DFT results

| Crystal | Case | Functional | Remark | Result |
|---|---|---|---|---|
| CF3C(O)O on F-precovered Ir(111) (7.8 F/nm²) | 1.03 nm² cell | rev-vdW-DF2 | this method missed its lab check on clean surfaces | formation energy referenced to gas-phase H2O, CH4, HF and H2 3.56 eV; adsorption energy relative to that on the clean surface (positive = destabilized) -0.20 eV |
| Zn on Al's site near the interface of amorphous Al2O3 on amorphous InGa3Zn2O8 | 0.7 Å into the amorphous Al2O3 from interface 1, at a site bonded to 6 O, Fermi level at the VBM of amorphous InGa3Zn2O8, against hcp Zn and fcc Al | r²SCAN | one site in one model; not checked against measurements | ΔEf, charge state -1 6.13 eV |
| interstitial hydrogen in amorphous indium gallium tin oxide (In:Ga:Sn = 4:1:1) | mean over 11 sites with 2 In around the site, Fermi level at the conduction band minimum, against ½H2 | HSE06 | a learned potential made the glass; not checked against measurements | defect formation energy for q = -1, with only the hydride counted at q = -1 1.45 eV |
| interstitial oxygen in amorphous indium gallium zinc oxide (In:Ga:Zn = 1:3:6) | mean over sites, Fermi level at the conduction band minimum, against ½O2 | HSE06 (relaxed in HSE06) | a learned potential made the glass; not checked against measurements, and a related check on crystals missed | ΔEf (charge -1) 0.12 eV |
| Al(CH3)2 adsorbed on the Al-terminated Al3Ta(110) surface precovered with 17.2 Al atoms/nm² | 1.4 nm² cell | rev-vdW-DF2 | this method missed its lab check on clean surfaces | formation energy referenced to solid Al and gas-phase CH4 and H2 0.66 eV; adsorption energy relative to that on the clean surface (positive = destabilized) -0.01 eV |
| a Si vacancy near the interface of SiO2 on 4H-SiC(1-100) | 3.7 Å into the 4H-SiC from interface 1, at a site bonded to 4 C, Fermi level at the VBM of 4H-SiC, against Si | r²SCAN | one site in one model; not checked against measurements | ΔEf, charge state -1 8.51 eV; ΔEf, charge state -2 10.39 eV; ΔEf, charge state -3 12.89 eV; ΔEf, charge state -4 15.83 eV |
| HCO adsorbed on Mo(321) precovered with 1.8 acac per nm² | 1.67 nm² cell, acac: acetylacetonate | rev-vdW-DF2 | this method missed its lab check on clean surfaces; the layer has a lower arrangement that the search missed | formation energy E_f with respect to gaseous CH4, H2O and H2 0.17 eV |
| single H₂O (molecular or dissociated into 2 OH) in a-GaZnO (Ga:Zn = 5:1) | mean over sites beside voids, Fermi level at the conduction band minimum, against water vapour | HISS | a learned potential made the glass; not checked against measurements, and a related check on crystals missed; without dispersion | energy of formation, q = 0, as two hydroxyl groups -0.39 eV; ΔEf, charge 0, non-dissociated molecule -0.40 eV |
| SiHI2 adsorbed on Si-terminated CoSi2(111) precovered with 1.3 iPr-amd per nm² | 1.49 nm² cell, iPr-amd: N,N'-diisopropylacetamidinate | optB88-vdW//rev-vdW-DF2 | the same calculation in rev-vdW-DF2 missed its lab check on clean surfaces | formation energy E_f with respect to gaseous HI, SiH4 and H2 -2.57 eV |
| interstitial oxygen near the interface between amorphous HfO2 and the underlying amorphous InGaZnO4 | 3.8 Å into the amorphous HfO2 from interface 1, bonded to 3 Hf at charge +2, bonded to 1 Ga + 2 Hf + 1 In at charge -2, Fermi level at the VBM of amorphous InGaZnO4, against O2 molecules | HSE06 | one site in one model; the defect moves or rebonds away from this site; not converged with the cell's size; not checked against measurements | ΔEf, charge state +2 -2.53 eV |
| Si(CH3)2(CHCH2) on the θ-CuAl2(101) surface terminated by Al and Cu | - | r2SCAN+rVV10//rev-vdW-DF2 | the same calculation in rev-vdW-DF2 missed its lab check | formation energy E_f with respect to gaseous CH4, SiH4 and H2 2.32 eV |
| CCCO adsorbed on the Rh (100) facet | - | r2SCAN+rVV10//rev-vdW-DF2 | the same calculation in rev-vdW-DF2 missed its lab check | formation energy E_f with respect to gaseous CH4, H2O and H2 4.53 eV |
| Hf(HN(CH3)2)(N(CH3)2)2Cp(NH) adsorbed on Hf/N-terminated HfN(100) | - | r2SCAN+rVV10//rev-vdW-DF2 | the same calculation in rev-vdW-DF2 missed its lab check; some starts fell apart, so it may be short-lived | formation energy w.r.t. Hf(s) + CH4(g) + NH3(g) + H2(g) 5.44 eV |
| near-interface V_O, amorphous HfO2 on 1L WSe2 | 5.2 Å into the amorphous HfO2 from interface 1, at a site bonded to 4 Hf, Fermi level at the VBM of monolayer WSe2, against O2 molecules | HISS | one site in one model; not checked against measurements | ΔEf, charge state +1 5.16 eV; ΔEf, charge state 0 6.42 eV |
| AlH(EtCp) adsorbed on Al-terminated NiAl(100) | - | rev-vdW-DF2 | this method missed its lab check; an adsorbate's ring lies on the surface, and has nearly left its metal; some starts fell apart, so it may be short-lived | formation energy referenced to solid Al and gas-phase CH4 and H2 4.67 eV |
| TaF adsorbed on the Si-terminated TaSi2(10-12) surface precovered with 15.7 Si atoms/nm² | 1.53 nm² cell | rev-vdW-DF2 | this method missed its lab check on clean surfaces; the layer has a lower arrangement that the search missed; the layer is metastable | formation energy referenced to solid Ta and gas-phase HF and H2 -2.17 eV |